A Si atom (in C6H16NSi; bonded to 2 H and N, and to 3 Mo of the surface) of reacted SiH3(NiPr2) (split into C6H16NSi (on Mo) and H (on Mo)) on bare Mo(110) (coverage 0.89 per nm²) was studied in r²SCAN ΔSCF on r²SCAN+rVV10 geometries (remark: its lab check passed, but had no case like this; other products may be lower), where its binding energy of the Si 2p3/2 photoemission line (zero at the Fermi level, calibrated using one measured line) equals 99.93 eV. The reaction O-SiMe2(NMe2)* + MeOH → O-SiMe2(OMe)* + HNMe2 (co-reactant's ligand exchange; following O-H* + SiMe2(NMe2)2 → O-SiMe2(NMe2)* + HNMe2; the grafted Si is bonded to one O of the surface) on α-cristobalite SiO2(101) with 4.9 single silanols per nm² (1.63 nm² cell) was studied in ωB97M-V//r²SCAN+rVV10 (remark: not checked against measurements; the by-product is still bonded), where its energy of reaction from isolated reactants to adsorbed products, before any product desorbs equals 0.26 eV. the gas-phase dissociative electron attachment e⁻ + MgH(NEtMe) → Mg(NEtMe)⁻ + H was studied in CCSD(T)//ωB97X-D3(BJ) (remark: not checked against measurements), where its thermodynamic threshold (T = 0 K) equals 1.83 eV. An O atom (neighbours Ga at 1.91 Å (which has 5 O), In at 2.16 Å (5 O), In at 2.17 Å (5 O), In at 2.22 Å (6 O)) in amorphous InGaZnO<sub>4</sub> (a-InGaZnO<sub>4</sub>) (melt-quench model no. 4, without defects, 1 eV smearing, energy calibration from the experimental ZnO peak position) was studied in LAK with a full core hole on r²SCAN geometries (remark: not checked against measurements; a learned potential made the glass), where its O K-edge absorption cross section at the 1st of 3 peaks equals 1.12 Mb, its O K-edge XAS peak cross-section (peak 2 of 3) equals 0.74 Mb and its maximum cross-section of the 3rd of 3 peaks in the O K-edge absorption spectrum equals 0.48 Mb. Within r²SCAN ΔSCF on r²SCAN+rVV10 geometries, an O atom (bonded to 3 Cu of the surface) of reacted N2O (split into N2 (on Cu) and O (on Cu)) on pristine copper (111) substrate (surface coverage 1.14 nm⁻²) (remark: other products may be lower) is found to have a binding energy of the O 1s photoemission line (zero at the Fermi level, calibrated using one measured line) of 528.71 eV. Within HSE06 on r²SCAN+rVV10 geometries, a free-standing (110) slab of tetragonal (P42/nmc) HfO<sub>2</sub> with 6 cation layers (indexed with a = 3.6 Å, b = 3.6 Å, c = 5.2 Å, 1 × (O → 2 Cl) per 26 Å² surface cell on each side) (remark: not checked against measurements) is found to have a total energy of the corresponding bulk phase relative to the bulk m-phase (P21/c) of 154.7 meV per cation. a (10-10)-cut slab of B4 (wurtzite, P63mc) ZnO with 6 cationic layers and vacuum on both sides ((2×1) surface cell of 34 Å², 2 HF adsorbed per side) was studied in r²SCAN+rVV10 (remark: not checked against measurements), where its specific surface energy (mean of both faces, relative to the crystal and free HF at 0 K) equals -0.23 J/m², its total energy referenced to the bulk P63mc wurtzite crystal and isolated HF molecules (T = 0 K) equals -40.2 meV per cation and its ΔE per adsorbed HF with respect to the clean film (negative when adsorption is favored) equals -1.597 eV. Within harmonic transition-state theory on optB88-vdW//rev-vdW-DF2, the reaction Ni(iPr-amd)* → Ni(CH3CH(CH3)NC(CH3)NC(CH3)CH3)* + H* on Al/Ni-terminated NiAl(110) (iPr-amd: N,N'-diisopropylacetamidinate) (remark: the same calculation in rev-vdW-DF2 missed its lab check on barriers) is found to have a log10 of the forward rate coefficient in s⁻¹ at 200 °C of 0.3, a log10 of the forward rate coefficient in s⁻¹ at 300 °C of 2.6, a log10 of the forward rate coefficient in s⁻¹ at 400 °C of 4.3 and a log10(k<sub>rev</sub>/s⁻¹) at 300 °C, per site at unit coverages of 7.0. Within rev-vdW-DF2//r²SCAN+rVV10, butanethiol adsorbed on bare TiC(100) (1.21 nm² cell) (remark: not checked against measurements) is found to have an energy of molecular adsorption, with negative values meaning bound of -0.95 eV. Within r²SCAN+rVV10, SiMe2(NMe2)2 adsorbed on bare TiN(100) (associative (non-dissociative) adsorption at 0.86 nm⁻²) is found to have a shortest bond length between an N atom of the adsorbate and an Ti atom of the surface of 2.50 Å, a largest Si-N bond length change upon adsorption of 0.065 Å, a largest C-N bond length change upon adsorption of 0.035 Å and a largest Si-C bond length change upon adsorption of -0.012 Å. Within PBE0-D3(BJ)//ωB97X-D3(BJ), the electron-induced dipolar dissociation of gaseous MoH<sub>2</sub>Cl<sub>3</sub> into H⁻ and MoHCl<sub>3</sub>⁺ (remark: not checked against measurements) is found to have a thermodynamic threshold (T = 0 K) of 10.15 eV. One impact of a neutral 4 eV Xe atom on pristine platinum (111) surface (incidence angle 45° from the surface normal, impact parameters 1.37 and 0.74 Å to two top-layer Pt atoms, slab at 0 K, depth measured from the topmost host atom, positive inward) was studied in r²SCAN molecular dynamics (remark: one trajectory, not a mean), where its PE gain (t = 430.3 fs) equals 0.66 eV. Within r²SCAN+rVV10, a loss peak (mostly the O-C stretch of CH3 bonded to O) in the infrared difference spectrum (after less before, reacting groups only, field normal to the surface, 20 cm-1 line width) of the step OMe* + H* → MeOH (earlier: MeOH dissociates at a bond to H) on pristine Ru(0001) slab (cell area 1.0 nm²) (remark: not checked against measurements; the product may have lower forms) is found to have an IR int. loss (normalized per cell, height-matched single line) of 58 km/mol. Within PBEsol at r²SCAN's lattice, C on Al's site next to Mg on Al's site in α-Al2O3 in R-3c (charge 0, C1 symmetry, local vibrational mode: the highest of 3, mainly a stretch of O-C) (remark: its lab check passed, but had no case like this) is found to have a harmonic vibrational frequency of 1464 cm⁻¹. Within HSE06 on r²SCAN geometries, an O atom (bonded to 2 Ga and 1 Zn; 2.87 Å from the defect) at an O vacancy holding one H (charge +1; as H on metal; the missing O was bonded to 1 In, 2 Ga and 1 Zn; nearest metals Ga at 1.8 Å, Zn at 1.9 Å, In at 2.6 Å, Ga at 2.9 Å and Ga at 3.3 Å) in amorphous InGaZnO_x (In/Ga/Zn molar ratio 1/3/6) (remark: such values missed their lab check; a learned potential made the glass; includes a lasting rearrangement of the glass) is found to have a nuclear quadrupole coupling constant C_Q of ¹⁷O of 5.35 MHz. Within CCSD(T)//ωB97X-D3(BJ), the gas-phase dissociative ionization e⁻ + MnH(CO)3 → Mn(CO)3 + H⁺ + 2 e⁻ (remark: not checked against measurements; some of this molecule's thresholds have a large triples correction; a ground state's spin is unsure; spin-contaminated) is found to have a thermodynamic threshold (T = 0 K) of 16.19 eV. the reaction SiFI* → SiI* + F* on Si-terminated IrSi(011) (axes b < a < c) was studied in harmonic transition-state theory on optB88-vdW//rev-vdW-DF2 (remark: the same calculation in rev-vdW-DF2 missed its lab check on barriers; an adsorbate has partly split), where its log10(k<sub>rev</sub>/s⁻¹) at 300 °C, per site at unit coverages equals 8.4. Within ωB97M-V/SMD//B3LYP-D4 with no outer waters, the aqueous conversion of [Zr(NH2O)(OH)(H2O)5]²⁺ (distorted dodecahedral, singlet, ligand bound by 1 O on N and 1 amine N) to [Zr(NH2O)(OH)(H2O)4]²⁺ (pentagonal bipyramidal, singlet, ligand bound by 1 O on N and 1 amine N) (balanced by liquid water; ligand, in any protonation state: hydroxylamine) (remark: not checked against measurements) is found to have a standard Gibbs energy change (ΔG°, 25 °C) of -6.0 kJ/mol. TiO<sub>2</sub> (rutile) ((110) film clamped to the lattice of RuO2, space group Cmm2, the ideal rutile cell's axes a ≤ b) was studied in r²SCAN+rVV10 (remark: this method missed its lab check; the cell is polar, so this may be a frozen ferroelectric's response; r2SCAN+rVV10 missed a lab check of how strain shifts anatase's soft mode; undoped rutile TiO2 comes out much too soft), where its soft phonon frequency for polarization along a equals 134 cm⁻¹, its wavenumber of the soft transverse optical phonon polarised along b equals 134 cm⁻¹, its c-axis soft-mode frequency equals 157 cm⁻¹, its relative contribution of the soft mode to the lattice dielectric constant along a equals 0.62, its soft-mode share of the b-axis lattice permittivity equals 0.62 and its relative weight of the soft mode in the phonon part of the permittivity (E ∥ c) equals 0.17. Within r²SCAN+rVV10, the reaction Mo(MeCp)(CO)2(NO) → Mo(MeCp)(CO)(NO)* + CO* (Mo(MeCp)(CO)2(NO) = dicarbonyl(methylcyclopentadienyl)(nitrosyl)molybdenum) at a full inhibitor layer of acetic acid (bound by AcOH → C2H3O2* + ½ H2; 7.4 per nm²) on bare W(110) (1.48 nm² cell) (remark: not checked against measurements; the inhibitors move aside, over an unknown barrier) is found to have a saddle-point energy relative to the isolated reactants of 1.62 eV, an activation energy from the adsorbed state of 2.15 eV and a shift of the transition-state energy by the inhibitor, inhibited less uninhibited surface, each at its best site of 8.23 eV. the gas-phase dissociative electron attachment e⁻ + PbOF → PbO⁻ + F was studied in CCSD(T)//ωB97X-D3(BJ) (remark: not checked against measurements), where its thermodynamic threshold (T = 0 K) equals 1.85 eV. a 5-layer stack of BN in Ab Bc Cb Bc Ca stacking (site order: bottom to top, uppercase = anion) was studied in HSE06 on r²SCAN+rVV10 geometries (remark: not checked against measurements), where its change in average atomic-site electrostatic potential from layer 1 to layer 2 (numbered from the bottom up) equals 132.4 mV, its change in average atomic-site electrostatic potential from layer 2 to layer 3 (numbered from the bottom up) equals 4.1 mV, its change in average atomic-site electrostatic potential from layer 3 to layer 4 (numbered from the bottom up) equals 0.3 mV and its change in average atomic-site electrostatic potential from layer 4 to layer 5 (numbered from the bottom up) equals 89.4 mV. Within r²SCAN+rVV10, the etch step HCl(g) → Cl (on 3 W) + H (on 3 W) (HCl breaking its H-Cl bond) on bare WC(0001), ending in W (0.88 nm² surface cell) (remark: not checked against measurements; no saddle was found) is found to have an activation energy from the initial state of 0.00 eV. The reaction Si-O + HF → Si-F + H-O of one molecule with one Si-O bond in Si<sub>30</sub>C<sub>10</sub>O<sub>55</sub>H<sub>30</sub> model of organosilicate glass (SiCOH) with a methyl-to-silicon ratio of 1:3 (average of 3 typical bonds) was studied in rev-vdW-DF2 on r²SCAN+rVV10 geometries (remark: barely checked against measurements; the glass is a bond-switching model; probably about 0.2 eV too low, to judge by coupled cluster on molecules; at some sites a higher saddle may lie on the way), where its E<sub>TS</sub> (vs. free gas + empty glass) equals 0.98 eV and its activation energy relative to the molecule's lowest-energy state next to the bond equals 1.38 eV. An N atom (in C6H18HfN3; bonded to 2 C and Hf; accepting an H bond from N; one of 3 alike) of the adsorbed product of the step N-H* + HfCp(NMe2)3 → N-Hf(NMe2)3* + CpH on (0001)-oriented β-Si<sub>3</sub>N<sub>4</sub> with surface concentrations of 6.0 × 10¹⁴ NH<sub>2</sub>/cm² and 6.0 × 10¹⁴ NH/cm² (surface coverage 0.67 nm⁻²) was studied in r²SCAN+rVV10 (remark: the product may have lower forms), where its shortest N–C bond equals 1.45 Å, its distance from N to its farthest bonded C neighbor equals 1.46 Å, its N–Hf bond length equals 2.12 Å, its H···A contact length of the accepted hydrogen bond (D = N) equals 2.14 Å and its Δz above the uppermost heavy atom of the adsorbate-free surface equals 2.4 Å. polar orthorhombic (Pca21) HfO<sub>2</sub> with Ni on 6.25% of the cation sites and compensating vacancies on 3.12% of the O sites (no applied stress, one quasirandom Hf<sub>30</sub>Ni<sub>2</sub>O<sub>62</sub> supercell, single-domain homogeneous reversal by way of the T phase (P4_2/nmc)) was studied in r²SCAN+rVV10 (remark: this method missed its lab check; the tetragonal structure is distorted; real films switch at far lower fields), where its ideal coercive field from the steepest point of the switching energy profile, forward equals 25.8 MV/cm and its intrinsic coercive field from the maximum slope of the switching path, backward equals 16.4 MV/cm. Within optB88-vdW//rev-vdW-DF2, atomic I adsorbed on Si-terminated C49-TiSi2(021) (axes a < c < b) (remark: the same calculation in rev-vdW-DF2 missed its lab check on binding energies) is found to have an adsorption Gibbs free energy ΔG<sub>ads</sub>(T, p) at T = 200 °C and p = 10 Pa, harmonic approximation of -1.77 eV, an adsorption Gibbs free energy ΔG<sub>ads</sub>(T, p) at T = 300 °C and p = 10 Pa, harmonic approximation of -1.56 eV and an adsorption Gibbs free energy ΔG<sub>ads</sub>(T, p) at T = 400 °C and p = 10 Pa, harmonic approximation of -1.36 eV. Intact adsorbed HCOOH on clean Si(100)-p(2×2) surface with asymmetric dimers (surface coverage 0.85 nm⁻²) was studied in r²SCAN on r²SCAN+rVV10 geometries (remark: at best metastable, as a reacted form is lower), where its change in vacuum level on adsorption (after minus before) equals 0.30 eV. dissociation of adsorbed NH<sub>2</sub> into NH* and H* on Si-terminated Mo<sub>3</sub>Si(110) was studied in RPBE//rev-vdW-DF2 (remark: not checked against measurements), where its reaction energy E<sub>rxn</sub>, non-interacting separate adsorbates equals 0.57 eV. An As substitutional (As<sub>Ge</sub>) in diamond-cubic Ge (experimental lattice constants, q = +1) was studied in r²SCAN, where its mean Bader charge per atom for 4 Ge atoms lying 2.5 Å from the defect center equals 0.11 e and its mean Bader charge per atom for 12 Ge atoms lying 4.0 Å from the defect center equals 0.00 e. the gas-phase ion-pair formation e⁻ + WClBr2 → WClBr⁺ + Br⁻ + e⁻ was studied in CCSD(T)//ωB97X-D3(BJ) (remark: not checked against measurements), where its thermodynamic threshold (T = 0 K) equals 8.39 eV. Within PBEsol on HSE06 geometries, Cu on Ti's site in rutile TiO2 in P42/mnm (charge -2, spin 1/2, about C2h symmetry, nucleus: Cu with 6 O at 1.97 to 2.10 Å, part of the defect and with the most spin) (remark: not checked against measurements) is found to have a ⁶³Cu NQCC (eQV_zz/h) of -80.1 MHz.